First-principles data

Within HSE06+TS (on r²SCAN+rVV10's structures), BiS2 in C2/m (scheme: MBD-FI, parts: layers) is found to have an exfoliation energy in HSE06+TS of 33.8 meV/Å².

Within HSE06+TS (on r²SCAN+U+rVV10's structures, with its gain from restacking), Co6Ta2Mo2O17 in R32 (scheme: MBD-FI, parts: layers) is found to have an exfoliation energy in HSE06+TS of 37.0 meV/Å².

Within HSE06+TS (on r²SCAN+rVV10's structures), Cd2Al4Cr3Te12 in C2/m (scheme: MBD-FI, parts: layers) is found to have an exfoliation energy in HSE06+TS of 17.1 meV/Å².

LiHCO3 (lithium hydrogen carbonate) in P-1 (scheme: MBD-FI, parts: layers) was studied in HSE06+TS (on r²SCAN+rVV10's structures) (remark: unreliable with an alkali metal), where its exfoliation energy in HSE06+TS equals 79.2 meV/Å².

Within HSE06+TS (on r²SCAN+rVV10's structures), Ba2 Fe1 I1 O3 in P4/nmm (scheme: MBD-FI, parts: layers) is found to have an exfoliation energy in HSE06+TS of 40.3 meV/Å².

Within HSE06+TS (on r²SCAN+D4's structures), Ga1 Ge2 Si15 Te2 in Cmc21 (scheme: MBD-FI, parts: layers) is found to have an exfoliation energy in HSE06+TS of 19.3 meV/Å².

Cs1 Ge3 Ni3 in P-3m1 (scheme: MBD-FI, parts: layers) was studied in HSE06+TS (on r²SCAN+rVV10's structures) (remark: unreliable with an alkali metal), where its exfoliation energy in HSE06+TS equals 37.7 meV/Å².

Within HSE06+TS (on r²SCAN+U+rVV10's structures), Co6Ta2O9(TeO3)2 in R32 (scheme: MBD-FI, parts: layers) is found to have an exfoliation energy in HSE06+TS of 22.3 meV/Å².

Cu5CdSi8O20(OH)4 in P-1 (scheme: MBD-FI, parts: layers) was studied in HSE06+TS (on r²SCAN+U+rVV10's structures), where its exfoliation energy in HSE06+TS equals 19.9 meV/Å².

Within HSE06+TS (on r²SCAN+rVV10's structures), Nb1 Pd1 Te5 in Cmcm (scheme: MBD-FI, parts: layers) is found to have an exfoliation energy in HSE06+TS of 25.9 meV/Å².